Simulation summary

Within r2SCAN+rVV10, SiMe3(NMe2) adsorbed on β-Si3N4(10-10) with 4.5 NH2 and 4.5 NH per nm² (coverage 0.76 per nm², intact) is found to have a smallest interatomic distance between non-bonded adsorbate H and surface H atoms of 2.02 Å and a largest Si-N bond length change upon adsorption of 0.012 Å. Zr(NEtMe)4 adsorbed on 4H-SiC(0001), with one H on each top Si atom (coverage 0.64 per nm², intact) was studied in r2SCAN+rVV10, where its smallest interatomic distance between non-bonded adsorbate H and surface H atoms equals 2.27 Å.